{"compound": "KMg2InP", "space_group": "P4/nmm", "method": "r²SCAN+rVV10", "width of the hyperbolic range of photon energy [eV]": 0.57, "chroma C*": 1, "lightness L*": 73, "redness a*": -1, "yellowness b*": 0.00, "least plasma energy over polarisations [eV]": 0.58}
{"compound": "AlICl6", "space_group": "P21", "method": "r²SCAN+D4", "formation energy [eV per atom]": -1.07}
{"compound": "Sc₂Ru₁₂P₇", "space_group": "P-6, hexagonal", "method": "DFT (r2SCAN)", "formation energy [eV per atom]": -0.79}
{"compound": "LiSnI₃", "space_group": "Imm2, orthorhombic", "method": "r²SCAN+rVV10", "density [g/cm³]": 4.72, "energy above competing phases [meV/atom]": 26, "cohesive energy [eV/atom]": 2.72}
{"compound": "NaYO2", "space_group": "P63/mmc", "method": "hybrid DFT (HSE06)", "calculated least direct gap [eV]": 5.66, "density [g/cm³]": 4.26, "energy above competing phases [meV/atom]": 33}
{"compound": "AcBiSb₂O₈", "space_group": "C2, monoclinic", "method": "DFT (r2SCAN)", "remark": "without LO-TO splitting", "highest zone-center phonon frequency [cm⁻¹]": 691}
{"compound": "NaAgF₂", "space_group": "R-3m, rhombohedral", "method": "DFT (r2SCAN)", "density [g/cm³]": 4.69, "energy above competing phases [meV/atom]": 22, "cohesive energy [eV/atom]": 3.46}
{"compound": "TlScO2", "space_group": "R-3m", "method": "DFT (r2SCAN)", "electronic permittivity": 7.92, "lowest optical vibration at Γ [cm⁻¹]": 21, "highest vibration at Γ, with the longitudinal shift [cm⁻¹]": 578}
{"compound": "Hf₂TiS₆", "space_group": "P-31m, trigonal", "method": "r²SCAN+rVV10", "lowest optical vibration at Γ [cm⁻¹]": 57, "highest vibration at Γ, with the longitudinal shift [cm⁻¹]": 353, "mean frequency of the polar vibrations [cm⁻¹]": 142}
{"compound": "α-NaHg", "method": "DFT (r2SCAN)", "calculated band gap [eV]": 0.00}
{"compound": "LiLa₂N₄(N₃)", "space_group": "P-1, triclinic", "method": "DFT (PBE)", "net magnetic moment [μB per atom]": 0.00}
{"compound": "LiSrGaN₂", "space_group": "P2/m, monoclinic", "method": "DFT (r2SCAN)", "electronic permittivity by r2SCAN": 5.80}
{"compound": "Zr2ReAl", "space_group": "F-43m", "method": "DFT (r2SCAN)", "net magnetic moment [μB per atom]": 0.00}
{"compound": "Sr₂PdH₄", "space_group": "Pnma, orthorhombic", "method": "DFT (r2SCAN)", "calculated least direct gap [eV]": 2.22}
{"compound": "CaHgSi", "space_group": "P-62m, hexagonal", "method": "PET-OMAD", "rise of pressure for each kelvin at fixed volume and 300 K by a learned potential [MPa/K]": 3.24}
{"compound": "MgTaCO", "space_group": "P4/nmm, tetragonal", "method": "r²SCAN+rVV10", "formation energy [eV per atom]": -1.73}
{"compound": "DyWB4", "space_group": "Pbam", "method": "DFT (r2SCAN)", "formation energy [eV per atom]": -0.66}
{"compound": "K₅BP₂Cl₂", "space_group": "Cmmm, orthorhombic", "method": "hybrid DFT (HSE06)", "calculated least direct gap [eV]": 2.47}
{"compound": "TlGe₃TeI₅", "space_group": "P3m1, trigonal", "method": "HSE06 with spin-orbit coupling", "Rashba coefficient of the conduction edge in HSE06 [eV Å]": 0.22, "share of the conduction edge's spins on one axis in HSE06 [%]": 50, "overall share of the conduction edge's spins on one axis in HSE06 [%]": 50, "valley splitting of the valence edge in HSE06 [meV]": 0.000, "excess of the least direct gap over the band gap with spin-orbit coupling in HSE06 [eV]": 0.07}
{"compound": "Lu₇Ru₂Te₂", "space_group": "Imm2, orthorhombic", "method": "r²SCAN+rVV10", "remark": "the magnetic order is undecided", "net magnetic moment [μB per atom]": 0.10}
{"compound": "Ag2Nb4O11", "space_group": "Cmm2", "method": "hybrid DFT (HSE06)", "formation energy [eV per atom]": -2.27}
{"compound": "Hg₃Br₂", "space_group": "C2/m, monoclinic", "method": "r²SCAN+D4", "mean electron effective mass [electron masses]": 0.22}
{"compound": "Pt₇Ga", "space_group": "Fm-3m, cubic", "method": "DFT (r2SCAN)", "formation energy [eV per atom]": -0.22}
{"compound": "La2CoBe3", "space_group": "Pmm2", "method": "r²SCAN+rVV10", "remark": "the magnetic order is undecided", "largest atomic moment [μB]": 0.82, "magnetisation [T]": 0.00, "size of the spin polarisation at Fermi level [%]": 0.0, "lead of parallel spins over the best other order [meV per magnetic atom]": -1.2}